Calculated properties

crystal & space group & case & functional & remark & result \\
\hline
all-amorphous ZrO$_{2}$-on-Al$_{2}$O$_{3}$ stack & - & O atom (bonded to 3 Zr at 2.12 to 2.26 Å; 4.5 Å from the defect's centre; 3.6 Å into the amorphous ZrO2 from the other interface) at an O vacancy (charge +2; 4.1 Å into the amorphous ZrO2 from the interface) in a stack & PBEsol ΔSCF on HSE06 geometries & atoms' shifts narrowly missed their lab check; one small model of the interface; includes a wider rearrangement of the stack & core-level O 1s binding-energy shift (relative to the mean line inside the amorphous ZrO2 without the defect) 0.06 eV; initial-state part of the O 1s shift (relative to the mean line inside the amorphous ZrO2 without the defect) 0.19 eV; final-state (screening) part of the O 1s shift (relative to the mean line inside the amorphous ZrO2 without the defect) -0.13 eV \\
N vacancy close to the GaN(0001)/Al$_{2}$SiO$_{5}$ interface & - & GaN side of interface 2, the N-face (000$\bar{1}$) of GaN facing Al$_{2}$SiO$_{5}$, 3.5 Å in, 4 Ga neighbours & HSE06 & one site in one model & net spin moment (charge state +2) 1 μB; shortest distance across the vacancy, Ga-Ga (charge state +2) 3.34 Å; largest Hirshfeld spin of one atom, on Ga (charge state +2) 0.21 μB \\
rutile GeO2 & P42/mnm & Nb on Ge's site & DD-RSH-CAM & a further charge may be stable; this method missed its lab check & highest stable charge 1 e; lowest stable charge 0.00 e \\
O on N's site with added H near the interface of Si3N4 on the polar faces of Al0.25Ga0.75N & - & in the Al$_{0.25}$Ga$_{0.75}$N layer, 4.1 Å from its metal-polar (0001) boundary with Si$_{3}$N$_{4}$ (interface 1) & HSE06 & one site in one model; the passivant doesn't stay bonded at the defect; its depth differs with its charge; this method missed its lab check & transition level above valence band of Al0.25Ga0.75N (+2/0) 2.18 eV \\
Al_Si near the interface of the SiO$_{2}$-capped polar faces of Al$_{0.25}$Ga$_{0.75}$N & - & 5.9 Å into a-SiO$_{2}$ from interface 1, where SiO$_{2}$ meets the metal-polar (0001) face of Al$_{0.25}$Ga$_{0.75}$N, site with 4 bonds to O & HSE06 & one site in one model; shallow levels aren't counted & stable charge with the Fermi level at the VBM of Al0.25Ga0.75N 1 e; stable charge with the Fermi level at the CBM of Al0.25Ga0.75N -1 e \\
pristine molybdenum (110) substrate & - & C atom (bonded to H, 2 C and Ru; one of 4 alike) of intact adsorbed Ru(EtCp)2, surface concentration Γ = 0.89 nm⁻² & r2SCAN ΔSCF on r2SCAN+rVV10 geometries & not checked against measurements; partly dissociated, with a bond stretched by over 18% & initial-state part of the C 1s shift (relative to C bonded to H, 2 C and Ru in gaseous Ru(EtCp)2, a mean over 4 such atoms, after adding the adsorbate-free surface's work function) 1.53 eV \\
monoclinic HfO$_{2}$ & - & yttrium incorporated on the hafnium sublattice neighboring an interstitial copper atom, charge -1, spin 1/2, about C1 symmetry, nucleus: Hf with 7 O at 2.08 to 2.27 Å and 1 Cu at 2.70 Å, 2.7 Å from the atom with the most spin & HSE06 & this charge is never the stable one & net spin on the atom (in its Voronoi cell) 0.117 electrons; net s spin on the atom (in its PAW sphere) 0.001 electrons; net p spin on the atom (in its PAW sphere) 0.002 electrons; net d spin on the atom (in its PAW sphere) 0.100 electrons \\
α-quartz SiO$_{2}$ & P3$_{2}$21, no. 154 & interstitial iridium atom, charge +2, spin 1/2, about C1 symmetry, nucleus: Ir with 5 O at 2.01 to 2.47 Å, part of the defect and with the most spin & r2SCAN on HSE06 geometries & transition-metal guests' couplings missed their lab check; the orbital term is left out, and may be large; the isotropic part lacks core polarization; in a test radical the isotropic part was over 25% off the all-electron value & axial ¹⁹³Ir hyperfine coupling b (A∥ = a + 2b) 13.6 MHz \\